Simulation summary

DFT-LDA run on Ba2BiSbO6 [C2/m] (remark: doubtful: it includes the strain energy of another functional's geometry) finished: BaBiO₃–BaSbO₃ mixing energy (P1̄ endmembers as reference) = -107.8 meV/atom